DFT results

1. clean Ru(0001), surface Ru atom (bonded to H and 9 Ru; level with the adsorbate-free surface's top heavy atom; one of 2 alike) beside the adsorbed product of the step Ru(EtCp)2 → C14H17Ru* + H* (Ru(EtCp)2 dissociates at a C-H bond of an ethyl's CH3), coverage = 0.99/nm2: r²SCAN ΔSCF on r²SCAN+rVV10 geometries (remark: its lab check passed, but had no case like this; the product may have lower forms) BE(Ru 3d5/2) relative to the Fermi edge with single-line experimental calibration 279.65 eV, Ru 3d5/2 binding energy shift relative to the substrate peak -0.34 eV, ΔBE_initial(Ru 3d5/2) vs. substrate peak -0.28 eV, screening component of the substrate-referenced ruthenium 3d5/2 binding-energy shift -0.06 eV